| Formula | Symmetry | Functional | Volumetric mass density [g/cc] | Formation energy with respect to competing phases [meV per atom] | Cohesive energy [eV atom⁻¹] | Fermi-level density of states [per eV per atom] |
|---|---|---|---|---|---|---|
| LaRhGe | P4/nmm | r2SCAN+rVV10 | 8.05 | 54 | 5.64 | 0.55 |